gaseous SiHMeCl2 (name: dichloro(methyl)silane) was studied in ωB97M-V//ωB97X-D3(BJ) (remark: not checked against measurements), where its VIE equals 11.19 eV and its adiabatic ionization energy equals 10.56 eV.

the gas-phase dissociative electron attachment e⁻ + CH2=CMeCOOMe → CH3OCO⁻ + CH3CCH2 (parent molecule: methyl methacrylate) was studied in r²SCAN-D4//ωB97X-D3(BJ) (remark: not checked against measurements), where its thermodynamic threshold energy at 0 K equals 2.92 eV.

Substitutional platinum on the gallium site in GaN (spin magnetic moments of 1 and 2 μB in charge states +2 and +1, respectively) was studied in HSE06 (remark: such barriers missed their lab check, and real ones can be far lower), where its Marcus barrier for electron capture in charge state +2 equals 2.46 eV, its height of the crossing point above the initial-state minimum in the configuration coordinate diagram, hole capture at q = +1 equals 0.00 eV and its non-radiative hole-capture barrier by Marcus theory, starting from charge state +1 equals 0.01 eV.

the gas-phase reaction [CaMe2]2 → 2 CaMe2 was studied in a collision-limit estimate on PBE0-D3(BJ) (remark: not checked against measurements), where its log10 of an upper bound on the high-pressure rate constant in s⁻¹ at 200 °C equals -5.0, its log10 of an upper bound on the high-pressure rate constant in s⁻¹ at 300 °C equals -0.9 and its log10 of an upper bound on the high-pressure rate constant in s⁻¹ at 400 °C equals 1.9.

The band of the bend of OH bonded to Si (the 3rd highest in wavenumber of 3 such; 2 modes per cell) at the reacting site after the step Hf-O-H* + ZrCl4 → Hf-O-ZrCl3* + HCl (earlier: HfCl4 binds at O-H and loses Cl as HCl, then H2O replaces the grafted group's Cl with OH, releasing HCl (three times)) on OH-terminated α-cristobalite SiO2(101) with 4.9 single Si-OH groups per nm² (1.6 nm² per periodic cell) was studied in PBEsol (remark: not checked against measurements; the product may have lower forms; less sure, as it couples to atoms that were held; rough, from few k-points), where its infrared band strength per cell, summed over the two in-plane axes equals 52 km/mol.

Within r²SCAN-D4//ωB97X-D3(BJ), the gas-phase dissociative ionization e⁻ + MoCp(allyl)(CO) → MoCp(allyl) + CO⁺ + 2 e⁻ (remark: not checked against measurements; a ground state's spin is unsure) is found to have a thermodynamic threshold energy at 0 K of 16.03 eV.

Ga on Si's site next to Ga on Si's site in diamond cubic Si [Fd-3m] (in its lowest form at each charge) was studied in DD-r²SCAN, where its V_rel (q = 0) equals 8.7 Å3, its formation energy sensitivity to equibiaxial tensile strain in the (001) plane for the defect with charge 0, ∂E_form/∂ε equals -68 meV/%, its strain sensitivity of the defect formation energy under [110] uniaxial tensile stress, signed minimum over orientations (q = 0) equals -72 meV/% and its rate of change of the formation energy with uniaxial-stress tensile strain along [110], q = 0, highest value over orientations equals 8 meV/%.

the gas-phase reaction Ru(C2H5)Cp(CO) + cyclo[NHSiH2NHSiH2] → RuH(cyclo[NSiH2NHSiH2])(C2H5)Cp(CO) (second reactant: a molecular model of a silazane ring of two Si; surface modeled: silicon nitride) was studied in transition-state theory with Eckart tunneling on PBE0-D3(BJ)//ωB97X-D3(BJ) (remark: not checked against measurements; a structure keeps a stray imaginary mode), where its log10 of the high-pressure-limit rate constant (cm³ molecule⁻¹ s⁻¹) at 100 °C equals -25.0, its log10 of the high-pressure-limit rate constant (cm³ molecule⁻¹ s⁻¹) at 200 °C equals -23.0, its log10 of the high-pressure-limit rate constant (cm³ molecule⁻¹ s⁻¹) at 300 °C equals -21.6 and its log10 of the high-pressure-limit rate constant (cm³ molecule⁻¹ s⁻¹) at 400 °C equals -20.7.

O3 on the (10-15) surface of ruthenium was studied in RPBE//rev-vdW-DF2 (remark: the same calculation in rev-vdW-DF2 missed its lab check; some starts fell apart, so it may be short-lived), where its ΔE_ads (negative for stable adsorption) equals -3.33 eV and its formation energy relative to H2O(g) and H2(g) equals 5.23 eV.

Within PBEsol + Landauer transport, Cu at the Σ11 [1-10] symmetric tilt grain boundary with (113) boundary plane in fcc Ir (Ir-site substitution, solute areal density 2.72 nm⁻²) (remark: the same calculation in r2SCAN missed its lab check on pure metals' clean boundaries; may not be converged) is found to have a solute contribution to the specific grain boundary resistance of 0.14 fΩ m², a resistance–area product (RA) of 0.419 fΩ m², a mean electron reflectivity of 46.2 % and an area-normalized Landauer conductance of 1.103 ×10¹⁵ S/m².

Within rev-vdW-DF2, SiHCl2(ads) → SiHCl(ads) + Cl(ads) on Ni-terminated δ-Ni2Si(100) (axes b < a < c) (remark: this method missed its lab check) is found to have a transition-state energy relative to the adsorbed reactant of 0.22 eV.

Within RPBE//rev-vdW-DF2, an overlayer of CN on Al-terminated Al3Ta(110) (slab cell with a surface area of 1.4 nm²) (remark: not checked against measurements; the surface itself rearranges; may be far too high, as forms that rebuild the surface were set aside) is found to have a mean formation energy per adsorbate at 7.2 per nm², referenced to CH4(g), NH3(g) and H2(g) of 2.73 eV.

A recoil event initiated on the nitrogen sublattice of Si3N4 (β-Si3N4 lattice, site on a triad axis, 3-fold coordinated by Si, cell size 182 atoms, temperature 0 K, recoil misaligned from [-1010] by ca. 3° and aimed 50° off a bonded neighbour, Si atom at a lateral offset of 1.3 Å and a forward distance of 1.1 Å) was studied in r²SCAN molecular dynamics, where its greatest distance of the primary recoil atom from its original site for an initial kinetic energy of 11.9 eV equals 1.64 Å, its greatest distance of the primary recoil atom from its original site for an initial kinetic energy of 13.1 eV equals 2.11 Å, its greatest distance of the primary recoil atom from its original site for an initial kinetic energy of 14.3 eV equals 2.23 Å, its greatest distance of the primary recoil atom from its original site for an initial kinetic energy of 17.2 eV equals 2.53 Å, its greatest distance of the primary recoil atom from its original site for an initial kinetic energy of 20.6 eV equals 2.80 Å and its greatest distance of the primary recoil atom from its original site for an initial kinetic energy of 22.6 eV equals 2.92 Å.

The surface step with line direction [001] on the (110) plane of Cu [Fm-3m, cubic] (unreconstructed, monatomic step, from vicinal (320), terrace width 6.3 Å) was studied in LDA on rescaled PBEsol geometries (remark: rough, as it depends on the slab's thickness; such dipoles came out smaller than the few measured ones), where its electric dipole moment of one repeat length of step (positive for work function change ΔΦ < 0) equals 0.032 D.

Within RPBE//rev-vdW-DF2, PH2 adsorbed on Si-terminated t-MoSi2(112) (remark: the same calculation in rev-vdW-DF2 missed its lab check) is found to have a formation energy relative to PH3(g) and H2(g) of -0.62 eV.

the aqueous cleavage of the Y-O bond of YCl2(H2O)-OY(OH)2(H2O) (a cluster model of Y2O3) by HF (3 further explicit waters, etchant at 1 mol/L, a path on which the metal first binds the new group) was studied in LC-ωPBE-D3(BJ)/SMD//B3LYP-D4 (remark: this method missed its lab check; includes the metal's uptake of water; the metal may hold too few waters; forms with a further bridge, which can be much lower, were left out), where its free energy of the product complex with respect to the isolated reactants at 25 °C equals -93.4 kJ/mol.

the gas-phase protolysis Pt(MeCp)(CH3)3 + CH3CH(CH3)OH → Pt(CH3CH(CH3)O)(MeCp)(CH3)2 + CH4 was studied in r²SCAN-D4//ωB97X-D3(BJ) (remark: the same calculation in ωB97M-V missed its lab check on transition metals' reaction enthalpies), where its enthalpy of reaction at 298 K equals 10.9 kJ/mol.

A surface Hf atom (bonded to 6 O; 0.9 Å below the adsorbate-free surface's top heavy atom) beside reacted HBr (split into Br (on Hf) and H (on O)) on clean monoclinic HfO2(001) surface (surface concentration Γ = 0.95 nm⁻²) was studied in PBEsol ΔSCF on r²SCAN+rVV10 geometries (remark: its lab check passed, but had no case like this; the surface is metastable, as it has a lower form; its calibration, in a metal, may not carry over; other products may be lower; less sure for a transition metal in a compound), where its BE(Hf 4f7/2) relative to E_vac of the surface prior to adsorption (single-line experimental calibration) equals 21.80 eV.

Within r2SCAN, a substitutional H on an O site in amorphous gallium zinc oxide (Ga/Zn = 1/2) (H attached to Ga at a distance of 1.54 Å, q = -1, no O closer to H than the one at 2.77 Å) (remark: a learned potential made the glass; this method's wavenumbers just missed their lab check) is found to have an ω_max of H (harmonic) of 1961 cm⁻¹ and a Bader charge of the hydrogen atom of -0.39 e.

A full inhibitor layer of pyridine (bound by pyridine → C5H4N* + H*) on bare TiSi2(001) in the C54 phase (A = 1.57 nm², θ = 3.8 molecules nm⁻²) was studied in r²SCAN+rVV10 (remark: the slab has a lower form), where its mean C-Si bond length to the surface equals 1.90 Å, its mean N-Ti bond length to the surface equals 2.18 Å, its mean qB of the largest adsorbed fragment of each molecule equals -0.96 e and its change in the surface-normal dipole moment per cell compared with the uninhibited surface, positive if its positive end is on the vacuum side equals 1.19 e Å.

Within LDA, polar orthorhombic (Pca21) Hf0.5Zr0.5O2 with Be on 3.12% of the cation sites and compensating vacancies on 1.56% of the O sites (stress-free, one quasi-random Zr16Hf15BeO63 cell, lowest unconstrained path found for polarization reversal in 32 formula units) (remark: not checked against measurements) is found to have an energy barrier for polarization reversal of 25.0 meV per formula unit.

Within transition-state theory on r²SCAN+rVV10, the reaction GeH4(g) → GeH3* + H* (dissociative adsorption) at the two atoms of one dimer (bare Ge and bare Ge) on clean 2×1 surface of pseudomorphic Si0.5Ge0.5(001) with the Si in-plane lattice parameter (in-plane strain −2.0%) (in-plane supercell area 2.36 nm²) (remark: this method missed its lab check on barriers; one random arrangement of the alloy) is found to have a log₁₀ of the first-order rate constant for reaction from the adsorbed state, in s⁻¹, at 800 °C of 9.3 and a log₁₀ of the first-order rate constant for reaction from the adsorbed state, in s⁻¹, at 1000 °C of 9.7.

Within scalar-relativistic r²SCAN, a single gas-phase pair of neutral In and Xe atoms (lowest-lying state found, unrestricted orbitals) is found to have a net number of unpaired electrons at 2.6 Å of 1, a net number of unpaired electrons at 2.8 Å of 1, a net number of unpaired electrons at 3 Å of 1, a net number of unpaired electrons at 3.25 Å of 1 and a net number of unpaired electrons at 3.5 Å of 1.

a mirror-symmetric MoS2/WS2/MoS2 trilayer in the AbA/BcB/AbA configuration (stacking written from the bottom layer up, anion sites capitalized, lattice mismatch fully accommodated by strain) was studied in LDA (remark: not checked against measurements), where its E_VBM − E_vac (top side) equals -5.370 eV and its conduction-band minimum (CBM) measured from the upper-surface vacuum level equals -4.405 eV.